Calculated properties

Compound & Symmetry & Case & Functional & Workfunction [eV] \\
\hline
MgLa2RhO6 & P2_1/c, #14 & (010) facet, film thickness 11.2 Å & r2SCAN & 5.11 \\
Ca5PdAg4 & P4/mmm & (101) surface, 14.1 Å film & PBEsol & 3.27 \\
AgAuPdSn & P3m1 & (11-20) surface, 9.2 Å film & r2SCAN & 4.46 \\
rutile IrO2 & - & (100) facet, film thickness 11.2 Å & LDA & 6.38 \\